Calculated properties

[vdW-DF] monoclinic ZrSe3 in P21/m, No. 11, bismuth dopant on a selenium site (site 3 of 3), 4.17% Bi-doped: computed occupied-unoccupied gap = 0.000 eV
[HSE06 hybrid DFT] NbAu2 in Cmcm, (001) surface, 7.2 Å film (remark: doubtful: it includes the strain energy of another functional's geometry): surface energy γ = 1.21 J/m2
[r²SCAN+D3(BJ)-ATM] cubic Al3V2 (001) in P4132, No. 213, film 10.0 angstroms in thickness: N(E) within ~0.2 eV of EF = 0.680 states/eV per atom
[r2SCAN meta-GGA] Cs2PtF4Cl2 in I4/mmm, (100) surface, 10.4 Å film: surface energy γ = 0.18 J/m2